Computed values

r²SCAN+U run on VLiCs2F6 (No. 12) finished: electron mass (along c) = 35 m_e
r²SCAN+U run on RuCo2Ba3O9 (No. 8) finished: electron mass (along a) = 16 m_e, electron mass (along b) = 43 m_e
DFT-r2SCAN run on Hf3Ba8Sb4O24 (No. 139) finished: electron mass (in the ab plane) = 0.47 m_e, electron mass (along c) = 1.3 m_e
DFT-r2SCAN run on IrSrSiO6 (No. 149) finished: electron mass (in the ab plane) = 2.0 m_e, electron mass (along c) = 2.9 m_e
r²SCAN+rVV10 run on Cs2AmCl8 (C2/m) finished: electron mass (at 17° from the normal to the bc plane) = 8.8 m_e
r²SCAN+U run on LiNi2O4 (Imma) finished: electron mass (along a) = 1.6 m_e, electron mass (along b) = 2.6 m_e, electron mass (along c) = 6.6 m_e
DFT-r2SCAN run on PbRb2Si2O7 (No. 15) finished: electron mass (at 7° from a) = 0.59 m_e, electron mass (along b) = 0.90 m_e, electron mass (at 7° from the normal to the ab plane) = 1.0 m_e
DFT-r2SCAN run on BeCdS2 (No. 122) finished: electron mass (in the ab plane) = 0.28 m_e, electron mass (along c) = 0.34 m_e
r²SCAN+U run on TlMnF4·H2O (No. 15) finished: electron mass (along b) = 2.5 m_e, electron mass (at 16° from the normal to the bc plane) = 3.8 m_e, electron mass (at 16° from c) = 6.9 m_e
r²SCAN+rVV10 run on GdInPo2 (R-3m) finished: electron mass (in the ab plane) = 0.44 m_e, electron mass (along c) = 3.6 m_e
r²SCAN+rVV10 run on ThCe2Ca3P6 (No. 12) finished: electron mass (at 5° from the normal to the ab plane) = 17 m_e, electron mass (at 5° from a) = 35 m_e, electron mass (along b) = 47 m_e
r²SCAN+rVV10 run on K3LiPa2Se6 (C2/m) finished: electron mass (at 19° from the normal to the ab plane) = 9.6 m_e, electron mass (at 19° from a) = 14 m_e, electron mass (along b) = 21 m_e
DFT-r2SCAN run on TlRuP2O8 (No. 148) finished: electron mass (in the ab plane) = 1.9 m_e
r²SCAN+rVV10 run on ZnAgRbSe2 (No. 67) finished: electron mass (along b) = 0.23 m_e, electron mass (along c) = 0.31 m_e, electron mass (along a) = 0.32 m_e
DFT-r2SCAN run on CsHf2P3O12 (No. 167) finished: electron mass (in the ab plane) = 2.7 m_e, electron mass (along c) = 3.5 m_e
DFT-r2SCAN run on Mg2PSe (No. 160) finished: electron mass (in the ab plane) = 0.27 m_e, electron mass (along c) = 0.15 m_e
DFT-r2SCAN run on tetragonal caesium pertechnetate finished: electron mass (in the ab plane) = 3.9 m_e, electron mass (along c) = 8.5 m_e
DFT-r2SCAN run on Ti3Li4S8 (No. 166) finished: electron mass (in the ab plane) = 0.47 m_e, electron mass (along c) = 4.7 m_e
DFT-r2SCAN run on Li2KSbS4 (No. 121) finished: electron mass (in the ab plane) = 0.86 m_e, electron mass (along c) = 0.70 m_e
r²SCAN+rVV10 run on Bi2Sr6AsP (No. 14) finished: electron mass (along b) = 0.14 m_e, electron mass (across that direction) = 0.17 m_e
r²SCAN+rVV10 run on TlRbCsSb (No. 44) finished: electron mass (along a) = 0.53 m_e, electron mass (along c) = 0.72 m_e, electron mass (along b) = 1.1 m_e
DFT-r2SCAN run on GaBi3O6 (No. 36) finished: electron mass (along a) = 0.54 m_e, electron mass (along c) = 1.3 m_e, electron mass (along b) = 1.9 m_e
DFT-r2SCAN run on YSm2Na3S6 (No. 12) finished: electron mass (along a) = 0.50 m_e, electron mass (along b) = 0.50 m_e, electron mass (normal to the ab plane) = 0.71 m_e
r²SCAN+rVV10 run on InSBr (indium thiobromide) (No. 156) finished: electron mass (in the ab plane) = 0.38 m_e, electron mass (along c) = 0.72 m_e
DFT-r2SCAN run on TlRhS2O8 (No. 12) finished: electron mass (along b) = 0.72 m_e, electron mass (at 8° from [10−1]) = 2.9 m_e, electron mass (at 7° from [101]) = 17 m_e
r²SCAN+rVV10 run on CsRbH2Cl4 (I422) finished: electron mass (in the ab plane) = 0.47 m_e, electron mass (along c) = 0.42 m_e
r²SCAN+rVV10 run on C4H7N9 (No. 14) finished: electron mass (at 6° from a) = 5.3 m_e, electron mass (along b) = 7.4 m_e, electron mass (at 6° from the normal to the ab plane) = 10 m_e
DFT-r2SCAN run on Ho2Si2O7 (No. 2) finished: electron mass (at 2° from the normal to the ab plane) = 0.52 m_e, electron mass (at 17° from a) = 0.56 m_e, electron mass (at 17° from the normal to the ac plane) = 0.57 m_e
r²SCAN+U run on U3MnRb2O12 (No. 166) finished: electron mass (in the ab plane) = 9.8 m_e, electron mass (along c) = 3.0 m_e
DFT-r2SCAN run on Mo3InLiK2O12 (No. 4) finished: electron mass (at 24° from the normal to the bc plane) = 1.7 m_e, electron mass (along b) = 2.6 m_e, electron mass (at 4° from [10−1]) = 3.0 m_e
DFT-r2SCAN run on Cr3InMn2Se8 (No. 166) finished: electron mass (in the ab plane) = 0.44 m_e, electron mass (along c) = 0.21 m_e
r²SCAN+rVV10 run on Y2SiI2 (R-3m) finished: electron mass (in the ab plane) = 0.24 m_e, electron mass (along c) = 7.7 m_e